* vacuum-separated HfO₂ (011) slab containing 8 cation planes and constructed from the non-centrosymmetric orthorhombic structure (space group Pca2_1), c as the polar axis, O exchanged for F on the negative surface and F⁻ adsorbed on the positive surface, 1 of each per 1×2 cell of area 74 Å²: r2SCAN+rVV10 (remark: not checked against measurements; includes the effect of the field from its faces' net charge) excess stress per surface in the direction of the 5.22 Å cell edge (positive values tensile) -0.96 N/m, surface excess stress per side of the slab, at right angles to the 5.22 Å cell axis (negative if compressive) 3.15 N/m, magnitude of the excess shear force per unit length per face along the 5.22 Å cell edge 1.32 N/m